DFT results

## monoclinic AuLiS<sub>2</sub> (C2/m)
r2SCAN, of the electrons alone results
n: 3.166

## hexagonal dimolybdenum carbide (P6<sub>3</sub>/mmc)
DFT-r2SCAN results
net magnetization: 0.00 μ_B/atom